First-principles data

| Compound | Space group | Case | Method | Remark | Result |
|---|---|---|---|---|---|
| (201)-oriented Sr<sub>2</sub>Ca<sub>7</sub>N<sub>6</sub> surface | Cm, #8 | - | r²SCAN | may be polar | surface energy 0.83 J/m2 |
| Mn6SiB2 | Immm | (110) surface | r²SCAN | - | surface energy 2.20 J/m2 |
| FeIr<sub>2</sub>Be | Fm-3m, #225 | - | r²SCAN | - | volume 12.3 Å³/atom |
| MgB2C2 | P-31m | (0001) surface | GGA-PBEsol | may be polar | surface energy 1.20 J/m2 |